First-principles data

CsPb2Cl5 [Immm, orthorhombic], (100) surface plane, 8.7 Å thick film by r²SCAN+rVV10 → valence band maximum below the vacuum level 6.58 eV
CdHg2ZnS4 [P3m1, trigonal], (11-20) surface plane, 6.1 Å thick film by GGA-PBEsol → valence band maximum below the vacuum level 5.91 eV
ordered SnS1.6Se0.4 [C2/m, monoclinic], isolated sheet, layer count 2 by rVV10 → valence band maximum below the vacuum level 6.37 eV
ordered In0.6Ga0.4Sb [I-4m2, tetragonal], (100) surface plane, 9.0 Å thick film by optPBE-vdW → valence band maximum below the vacuum level 4.65 eV
ordered Rb0.5Li0.5Br [P4/nmm, tetragonal], (100) surface plane, 10.0 Å thick film by HISS → valence band maximum below the vacuum level 7.47 eV
SiC, P_Si in a sheet, 2.78% P doping by TASK → valence band maximum below the vacuum level 2.88 eV
Mg2HgZnTe4 [P3m1], (11-20) surface, 6.7 Å film by HSE → valence band maximum below the vacuum level 5.97 eV
Ca2AsH [P4/nmm, tetragonal], (100) surface plane, 8.7 Å thick film by DFT-LDA → valence band maximum below the vacuum level 3.17 eV